Calculated properties

With optB88-vdW//r²SCAN+rVV10, we obtain for the reaction AcOH → C2H3O* + O* + H* (in which further bonds part too; AcOH = acetic acid) on Mo (110), bare (1.12 nm² surface unit cell) (remark: not checked against measurements; other bonds change too) a reaction energy from the separated reactants to the adsorbed products of -4.04 eV.
With optB88-vdW//rev-vdW-DF2, we obtain for the reaction CI* → C* + I* on Ru(0001) (remark: not checked against measurements) a ΔEr (each adsorbed species calculated separately) of -1.81 eV.